crystal, space group, system, theory, result
VO2(R), -, 90° spin-spiral state, DFT (PBEsol), avg. NN distance rNN 1.907 Å
hexagonal SrPdO3, P63/mmc, at the lattice parameters of SrNiO3, HSE06 hybrid DFT, "avg. NN distance rNN 2.102 Å; ⟨dNN⟩ (Pd site, 6-fold coordination) 1.954 Å"
Ba2CoZnO2S2, P3m1, "+3.6% biaxial strain in the (0001) plane, other dimensions held", r2SCAN meta-GGA, avg. NN distance rNN 2.210 Å; shortest O–neighbor distance in the first coordination shell 1.847 Å; longest O bond length in the first coordination shell 1.887 Å
cubic Mo3As, Pm-3n, at the lattice parameters of Cr3As, r2SCAN meta-GGA, "avg. NN distance rNN 2.334 Å; ⟨dNN⟩ (Mo site, 14-fold coordination) 2.635 Å"
orthorhombic ordered Mg1.5Zn0.5Pd, Cmmm, at the lattice parameters of Mg3Au2Zn, r2SCAN meta-GGA, "avg. NN distance rNN 2.790 Å; ⟨dNN⟩ (Pd site, 14-fold coordination) 3.013 Å"
trigonal AgAlS2, P3m1, shear strain of +4.5% between the [1-100] and [0001] directions, HSE06 hybrid DFT, avg. NN distance rNN 2.404 Å; shortest S–neighbor distance in the first coordination shell 2.366 Å; longest S bond length in the first coordination shell 2.722 Å
tetragonal Cu5Zn2Ga, I4/mmm, "uniaxially strained by +3.6% along [110], zero transverse strain", r2SCAN meta-GGA, avg. NN distance rNN 2.576 Å; shortest Zn–neighbor distance in the first coordination shell 2.575 Å; longest Zn bond length in the first coordination shell 2.763 Å
orthorhombic TiNi2Si6, Immm, "+2% biaxial strain parallel to (010), zero out-of-plane strain", r2SCAN meta-GGA, avg. NN distance rNN 2.404 Å; shortest Si–neighbor distance in the first coordination shell 2.352 Å; longest Si bond length in the first coordination shell 2.846 Å